formula	case	functional	remark	result
one Co adatom on Si(110):H (one H on each surface Si)	incl. any reaction with the surface	HSE06+D3(BJ)//r²SCAN+rVV10	the same calculation in r2SCAN+rVV10 missed its lab check; it reacts with the surface, and a lower structure may well be missing	energy released on adsorbing a free atom from vacuum (positive if exothermic) 1.86 eV
cleavage of CH2CH* into CH2* and CH* on δ-Ni2Si(100) terminated by Ni (axis convention b < a < c)	-	RPBE//rev-vdW-DF2	-	activation energy from the adsorbed reactant 1.42 eV
bare Ru(0001)	reaction Ru(EtCp)2 → C14H17Ru* + H* (by C-H scission; Ru(EtCp)2 = bis(ethylcyclopentadienyl)ruthenium) at a full inhibitor layer of C6H6 (bound by C6H6 → C6H6*; 2.5 per nm²), less one molecule per cell,, 1.57 nm² cell, gas at 10 Pa	transition-state theory on rev-vdW-DF2//r²SCAN+rVV10	not checked against measurements; assumes that the H is carried off; the inhibitors move aside, over an unknown barrier; with estimated vibrations	log10(r_net / s⁻¹) per site at 150 °C, competing reactions neglected -1.4; log10(r_net / s⁻¹) per site at 250 °C, competing reactions neglected -1.5; log10(r_net / s⁻¹) per site at 350 °C, competing reactions neglected -1.5
hydroxylated ZrO2 (monoclinic) (-111), 4.5 bridging OH/nm^2	reaction O-H* + SiMe3(NMe2) → O-SiMe3* + HNMe2 (first ligand exchange), 1.33 nm² surface cell	ωB97M-V//r²SCAN+rVV10	not checked against measurements	pre-reaction adsorption energy, negative when bound -0.89 eV; ΔE_rxn from the separated reactants to the separated products -1.06 eV; reaction energy excluding product desorption (separated reactants to adsorbed products) -1.54 eV; desorption energy of the volatile product 0.49 eV